Calculated properties

Compound  Symmetry  Functional  Remark  ΔE$_{mix}$ vs. R$\bar{3}$m AgInO$_{2}$ and R$\bar{3}$m AgBiO$_{2}$ [meV atom⁻¹]
Ag$_{3}$In$_{2}$BiO$_{6}$  C2/m  revPBE+D3(BJ)  doubtful: the cell and its end members may not have kept one structure  -9.046